Computed values

According to PBE+rVV10L, a two-dimensional structure of Bi4 S3 Te3 (remark: doubtful: it includes the strain energy of another functional's geometry) has an E$_{mix}$ (reference: Bi$_{2}$Te$_{3}$ and Bi$_{2}$S$_{3}$ sheets of the same type) of 41.91 meV atom⁻¹.